crystal; system; functional; result
gaseous WO2(NMe2); name: (dimethylamido)dioxotungsten; ωB97X-D3(BJ); "center-to-ligand W-O separation 1.714 Å; W–N separation 1.927 Å; nitrogen–tungsten–oxygen angle 118 °; bond angle ∠(O–W–O) 117 °"
the second transition state in the aqueous cleavage of the W-O bond of WO2(OH)-OWO2OH (a cluster model of WO3) by H2O2 (keeping its O-O bond); "3 further explicit waters, etchant at 1 mol/L, a path on which the metal first binds the new group; at this point: H transfer"; B3LYP-D4/C-PCM; "W–O distance to the leaving group 2.324 Å; absolute value of the imaginary frequency 691 cm^-1"